compound & system & method & remark & O 1s binding energy shift in the initial-state approximation, relative to the O mean in the pristine film [eV] & defect-induced initial-state shift in the O 1s binding energy of the same atom [eV] \\
\hline
non-crystalline InGaZnO$_{4}$ & O atom (bonded to 1 In, 2 Ga and 1 Zn; 3.39 Å from the defect) at an O vacancy (charge 0; the missing O was bonded to 1 In and 3 Ga; nearest metals Ga at 1.8 Å, Ga at 2.3 Å, Ga at 2.3 Å, In at 2.4 Å and Ga at 3.6 Å) & r2SCAN & not checked against measurements; a learned potential made the glass; it may ionize in a larger cell; with the core hole its sign may differ & 0.54 & 0.06 \\